DFT results

r²SCAN predicts that Be2Ag4SiGeTe8 (Amm2) (remark: doubtful: it includes the strain energy of another functional's geometry) has a ΔH_mix relative to BeAg₂SiTe₄ (I-42m) and BeAg₂GeTe₄ (I-42m) of 1.036 meV per atom.